mBEEF gives TaAlW₆ in P4/mmm a formation energy of 0.0 eV/atom. LAK gives LuSi₂NbO₈ in I4̄m2 (remark: doubtful: it includes the strain energy of another functional's geometry) a formation energy of -3.2 eV/atom. r2SCAN meta-GGA predicts that CsKLiBi in R3m has a formation energy of -0.5 eV/atom. DFT (PBEsol) gives L21 YCu₂In a formation energy of -0.4 eV/atom. MACE-MPA-0 (machine-learned potential) gives NaKTl₂Br₄ in Cmmm a formation energy of -1.4 eV/atom. r2SCAN meta-GGA predicts that NaZnSH in R3̄m has a formation energy of -0.8 eV/atom. PBEsol+D3 predicts that Cs3RbAu4 in Pm-3m has a formation energy of 0.2 eV/atom. r2SCAN meta-GGA predicts that ordered Mg₀.₂Zn₀.₈Se in I4̄ has a formation energy of -1.0 eV/atom. revTPSS predicts that La₂Cu in R3̄m (remark: doubtful: it includes the strain energy of another functional's geometry) has a formation energy of 0.2 eV/atom. vdW-DF2 gives SnCdSe₂ in P6₃mc a formation energy of -0.4 eV/atom. HSE06 hybrid DFT gives Pd₂AgAs in Fm3̄m a formation energy of -0.3 eV/atom. vdW-DF-C09 gives LaSc₃O₆ in R3 (remark: doubtful: it includes the strain energy of another functional's geometry) a formation energy of -3.8 eV/atom. r2SCAN meta-GGA predicts that BaSrPt₂As₂ in P3̄m1 has a formation energy of -1.1 eV/atom. HSE06 hybrid DFT predicts that CsEuS₂ in P6₃/mmc (remark: doubtful: it includes the strain energy of another functional's geometry) has a formation energy of -1.7 eV/atom. DFT-LDA predicts that KSbS₂ in P3̄m1 has a formation energy of -0.8 eV/atom. RPA@r2SCAN predicts that W₂P₃ in P6̄m2 has a formation energy of -0.4 eV/atom.